Simulation summary

| compound | symmetry | system | functional | result |
|---|---|---|---|---|
| PbMnWO6 | P312 | on the lattice of BaMnWO6 | vdW-DF-C09 | maximum spin magnetic moment on a single atom 2.700 Bohr magnetons |
| CuAlBr₄ | I4̄ | - | r²SCAN | shear modulus (VRH average) 7.42 GPa; VRH Young's modulus 18.06 GPa; elastic stiffness constant C11 16.51 GPa; elastic stiffness constant C12 2.98 GPa; elastic stiffness constant C13 10.42 GPa |
| InTlF₆ | R3̄ | - | TM | electron effective mass m* 0.50 m_0 |
| HfSe₃ | P2₁/m | - | TASK | photon energy at which the absorption coefficient reaches 10 μm⁻¹ 2.280 eV; reflectivity R(λ = 589 nm) 29.67 %; refractive index n (λ = 589 nm) 3.373; extinction coefficient at 589 nm 0.245; refractive index n (λ = 193 nm) 2.289; extinction coefficient at 193 nm 1.759 |
| Hf3Co4Ge4 | Immm | - | SevenNet-l3i5 (machine-learned potential) | formation energy -0.6 eV atom⁻¹ |
| UCo₂Si₂ | Fmmm | - | optB86b-vdW+SOC | DOS within ~0.4 eV of EF 1.551 states/eV per atom; maximum spin magnetic moment on a single atom 1.034 Bohr magnetons; largest single-atom μ_orb (magnitude) 1.519 Bohr magnetons |
| RuPd₃Ge₂Si₂ | P4mm | +1.5% biaxial strain in the (001) plane, other dimensions held | PBEsol | theoretical electronic band gap 0.0 eV |
| K₂HgSnSe₄ | I4̄2m | - | r²SCAN | hole effective mass (harmonic mean over directions) 0.997 m_0; shear modulus (VRH average) 12.85 GPa; VRH Young's modulus 32.43 GPa; elastic stiffness constant C11 38.53 GPa; elastic stiffness constant C12 13.19 GPa |
| FeZnGe₂O₆ | R3 | - | PET-OMat-S (machine-learned potential) | atomic volume 10 A^3/atom |
| Mo₃NbCN₃ | Amm2 | on the lattice of Zr3NbCN3 | TM | DOS within ~0.2 eV of EF 0.703 states/eV per atom |
| CsAuF₆ | R3̄ | - | HSE06 | atomic volume 19 A^3/atom |
| Ge2SnS2Te | P3m1 | - | r²SCAN | hole effective mass (harmonic mean over directions) 0.364 m_0 |